Computed values

r²SCAN gives Ac3Sb2S2 (I213) a volume of 30.9 Å³/atom. r²SCAN gives NaCu3Hf2O6 (C2/m) a volume of 13.5 Å³/atom. r²SCAN predicts that LaTaO3(TeO3) (Pna21) has a volume of 14.1 Å³/atom. rev-vdW-DF2 gives 3R-NbS2 (R3m) a volume of 19.3 Å³/atom. r2SCAN+D4 predicts that 2H-WTe2 (P63/mmc) has a volume of 25.9 Å³/atom. r²SCAN gives Hf2Rh5PtB (P4/mmm) a volume of 14.4 Å³/atom. r²SCAN gives KPtBi (P213) a volume of 32.2 Å³/atom. r²SCAN predicts that CaTa2S4 (Pnnm) has a volume of 19.6 Å³/atom.